Computed values

compound; case; theory; remark; result
pristine surface of amorphous InGaZnO4; C atom (bonded to 2 F, and to O and Ga of the surface) of intact adsorbed CF2, at a coverage of 0.86/nm²; HSE06 ΔSCF on r2SCAN+rVV10 geometries; "its lab check passed, but had no case like this; one small patch, and a learned potential made the glass; at best metastable, as a reacted form is lower; a bond of the surface opens"; core-level C 1s binding energy (from the vacuum level of the adsorbate-free surface, calibrated to one measured line) 295.15 eV
a-Ga-Zn-O (cation ratio Ga:Zn = 1:5); "Zn atom (bonded to 4 O; 2.30 Å from the defect) at interstitial H (charge +1; as a hydroxyl; nearest metals Zn at 2.3 Å, Zn at 2.4 Å, Zn at 2.5 Å, Zn at 2.7 Å and Zn at 3.0 Å)"; r2SCAN; "not checked against measurements; a learned potential made the glass; without the cell's charged background, about 0.2 eV higher per unit of positive charge; with the core hole its sign may differ"; "initial-state Zn 1s binding-energy shift (relative to its element's mean in the defect-free film) 0.71 eV; initial-state Zn 1s binding-energy shift (relative to the same atom without the defect) 0.36 eV"
amorphous oxide with a metal composition of In:Ga:Zn = 1:4:1; Zn atom (bonded to 5 O at 1.95 to 2.33 Å), pristine, quenched model 2; HSE06 on r2SCAN geometries; "such values missed their lab check; a learned potential made the glass"; quadrupole coupling C_Q of ⁶⁷Zn -15.9 MHz
Ir(111), with a quarter layer of O in fcc hollows (2×2); adsorbed atomic Cl, coverage 0.98 per nm²; r2SCAN on r2SCAN+rVV10 geometries; -; work function with the adsorbate 6.03 eV
AlN(0001) with 75% of the surface Al atoms bearing NH2 and 25% bearing NH3; reaction N-H* + RuCpEt(CO)2 → N-Ru(C5H5)(CO)2* + C2H6 (RuCpEt(CO)2 = dicarbonyl(cyclopentadienyl)(ethyl)ruthenium), 1.00 nm² periodic slab model; ωB97M-V//r2SCAN+rVV10; "r2SCAN+rVV10 missed its lab check on barriers; a lower path may exist; the polar slab has an unscreened field"; "activation barrier (from the adsorbed state) 2.99 eV; transition-state energy (relative to the separated reactants) 2.28 eV"
AlCl3(AsH3)⁻(g) → AlCl2(AsH3)(g) + Cl⁻(g); -; ωB97M-V//ωB97X-D3(BJ); not checked against measurements; dissociation energy at 0 K 2.52 eV
clean (100) surface of TiN; "reaction MoCl5 → MoCl4* + Cl* at a full inhibitor layer of ethanol (bound by EtOH → C2H5O* + ½ H2; 6.7 per nm²), 1.78 nm² periodic slab model"; optB88-vdW//r2SCAN+rVV10; "not checked against measurements; an unconfirmed saddle; the adsorbed precursor is ionized, so this holds only at about one per cell"; activation barrier (from the adsorbed state) 1.08 eV
amorphous Al2O3 with 7.2 F per nm²; "Cl atom (bonded to Ta, and to Al of the surface; Cl-Ta 2.72 Å, Cl-surface Al 2.31 Å) of intact adsorbed TaCl5, coverage 0.90 per nm²"; HSE06 ΔSCF on r2SCAN+rVV10 geometries; "its lab check passed, but had no case like this; one small patch, and a learned potential made the glass; the surface is metastable, as it has a lower form; a bond of the surface opens"; core-level Cl 2p3/2 binding energy (from the vacuum level of the adsorbate-free surface, calibrated to one measured line) 205.35 eV